Li3Tl (Fm-3m)
functional: r²SCAN
density of electronic states g(E) within roughly 0.4 eV on either side of the Fermi level: 0.370 states/eV per atom

BaBiNiO6Sr (I-4m2)
functional: r²SCAN
density of electronic states g(E) within roughly 0.4 eV on either side of the Fermi level: 0.152 states/eV per atom
mixing enthalpy with respect to Fm-3m Ba2NiBiO6 and Fm-3m Sr2NiBiO6: 6.054 meV per atom

AgAuCa2Pb4 (P-4m2)
functional: r²SCAN
density of electronic states g(E) within roughly 0.4 eV on either side of the Fermi level: 0.439 states/eV per atom
mixing enthalpy with respect to P4/nmm CaAgPb2 and P4/nmm CaAuPb2: -3.480 meV per atom

InLaZn (P63mc), Mg substituting for Zn, 1 of 8 replaced
functional: LDA
density of electronic states g(E) within roughly 0.4 eV on either side of the Fermi level: 0.394 states/eV per atom

Hf4SSeZr2 (Amm2)
functional: mBEEF
density of electronic states g(E) within roughly 0.4 eV on either side of the Fermi level: 0.549 states/eV per atom

Sn2CdHgS4 (P2/m)
functional: vdW-DF-C09
density of electronic states g(E) within roughly 0.4 eV on either side of the Fermi level: 0.201 states/eV per atom

Ir2PtNiAl4 (P4mm), Ru substituting for Ir (8-fold site), 1 in 8
functional: r²SCAN
density of electronic states g(E) within roughly 0.4 eV on either side of the Fermi level: 0.290 states/eV per atom

Ge2Ni5S8Sb (I-4m2), two widely spaced dopants
functional: HSE
density of electronic states g(E) within roughly 0.4 eV on either side of the Fermi level: 0.509 states/eV per atom

Al3Hf3IrSi2 (P31m)
functional: vdW-DF3-opt2
density of electronic states g(E) within roughly 0.4 eV on either side of the Fermi level: 0.577 states/eV per atom

Heusler Co2GaMn, Cr substituting for Co, 1 of 16 replaced
functional: GGA-PBEsol
remark: doubtful
density of electronic states g(E) within roughly 0.4 eV on either side of the Fermi level: 0.668 states/eV per atom
DOS spin polarization near E_F: 57.27 %
total magnetic moment per cell: 29.58 Bohr magnetons
maximum site-projected spin moment: 2.646 Bohr magnetons

FeMnTi2 (Fm-3m)
functional: optPBE-vdW
density of electronic states g(E) within roughly 0.4 eV on either side of the Fermi level: 0.871 states/eV per atom
DOS spin polarization near E_F: -21.92 %
maximum site-projected spin moment: 0.356 Bohr magnetons

HfPt4Se9Te (P3m1)
functional: rev-vdW-DF2
density of electronic states g(E) within roughly 0.4 eV on either side of the Fermi level: 0.246 states/eV per atom

S6SnTaTi (Cm)
functional: optB88-vdW
density of electronic states g(E) within roughly 0.4 eV on either side of the Fermi level: 0.335 states/eV per atom

Al4Cu2Rh (Cmmm), Ag substituting for Cu, 1 of 8 replaced
functional: GGA-PBEsol
density of electronic states g(E) within roughly 0.4 eV on either side of the Fermi level: 0.234 states/eV per atom

AsCrPd (P-62m), P substituting for As (next to 6 Cr and 3 Pd), x_P = 11.1%
functional: r²SCAN
density of electronic states g(E) within roughly 0.4 eV on either side of the Fermi level: 0.237 states/eV per atom
DOS spin polarization near E_F: 20.89 %
total magnetic moment per cell: 28.52 Bohr magnetons
maximum site-projected spin moment: 3.197 Bohr magnetons

AsMnOZn (P4mm), neutral missing O atom, periodic cell with 32 atoms
functional: EV93
remark: doubtful
density of electronic states g(E) within roughly 0.4 eV on either side of the Fermi level: 0.327 states/eV per atom

C2MoNb2Ta (P3m1), N substituting for C (next to 6 Nb), 1 of 8 replaced
functional: HISS
density of electronic states g(E) within roughly 0.4 eV on either side of the Fermi level: 0.298 states/eV per atom

LaYAgAl (P4mm), In substituting for Al, 1 in 8
functional: TM
density of electronic states g(E) within roughly 0.4 eV on either side of the Fermi level: 0.753 states/eV per atom

InMg2Rh4Ti (P4/mmm), Sn substituting for In, 1 of 4 replaced
functional: HSE
density of electronic states g(E) within roughly 0.4 eV on either side of the Fermi level: 0.186 states/eV per atom

AlInLa (Pnma), neutral missing In atom, periodic cell with 24 atoms
functional: GGA-PBEsol
density of electronic states g(E) within roughly 0.4 eV on either side of the Fermi level: 0.727 states/eV per atom

SrNi2Ge (P63/mmc), neutral Sr vacancy, 32-atom cell
functional: vdW-DF-cx
density of electronic states g(E) within roughly 0.4 eV on either side of the Fermi level: 0.635 states/eV per atom

Mg3LaAl8 (P3m1)
functional: optB88-vdW
density of electronic states g(E) within roughly 0.4 eV on either side of the Fermi level: 0.419 states/eV per atom

Mo5V3 (P4/mmm)
functional: mBEEF
density of electronic states g(E) within roughly 0.4 eV on either side of the Fermi level: 0.612 states/eV per atom

PdPtRhSn (Pmmm), neutral Pt antisite on the Rh site, periodic cell with 32 atoms
functional: HSE
density of electronic states g(E) within roughly 0.4 eV on either side of the Fermi level: 0.576 states/eV per atom

AgRh8W3 (P-1), mid pair
functional: HSE
density of electronic states g(E) within roughly 0.4 eV on either side of the Fermi level: 0.480 states/eV per atom

Zr4CoNiPt2 (Pm)
functional: SG4
density of electronic states g(E) within roughly 0.4 eV on either side of the Fermi level: 0.789 states/eV per atom
mixing enthalpy with respect to Pmc21 Zr2CoPt and Pmc21 Zr2NiPt: -4.293 meV per atom

Zr3Ta4C7 (P1), neutral Ta vacancy (site 3 of 4), 42-atom cell
functional: HSE
density of electronic states g(E) within roughly 0.4 eV on either side of the Fermi level: 0.199 states/eV per atom

B2Mn2Zr (I4/mmm), neutral missing Zr atom, periodic cell with 25 atoms
functional: r²SCAN
density of electronic states g(E) within roughly 0.4 eV on either side of the Fermi level: 0.615 states/eV per atom
DOS spin polarization near E_F: 0.59 %
total magnetic moment per cell: 19.33 Bohr magnetons
maximum site-projected spin moment: 2.217 Bohr magnetons

Ti4Zn2AlGa5 (Cm)
functional: HSE12s
density of electronic states g(E) within roughly 0.4 eV on either side of the Fermi level: 0.309 states/eV per atom
mixing enthalpy with respect to Cmmm Ti2ZnAl3 and Cmmm Ti2ZnGa3: -2.653 meV per atom

Au4Ga3La2Sb (P-4m2), neutral native Ga interstitial, periodic cell with 30 atoms
functional: BLYP
density of electronic states g(E) within roughly 0.4 eV on either side of the Fermi level: 0.467 states/eV per atom

CuGeMn2 (P4/mmm), neutral missing Ge atom, periodic cell with 32 atoms
functional: LDA
density of electronic states g(E) within roughly 0.4 eV on either side of the Fermi level: 0.833 states/eV per atom
DOS spin polarization near E_F: -31.42 %
maximum site-projected spin moment: 2.878 Bohr magnetons

Fe2Si4Zr3 (C2/m)
functional: r²SCAN+rVV10
density of electronic states g(E) within roughly 0.4 eV on either side of the Fermi level: 0.505 states/eV per atom